DFT results

We ran HSE12 on MgZnNa4Si2Se8 (Amm2) (remark: doubtful: it includes the strain energy of another functional's geometry) and found that its energy relative to the composition-weighted average of MgNa2SiSe4 and ZnNa2SiSe4 in their I-42m forms is 1.367 meV atom⁻¹.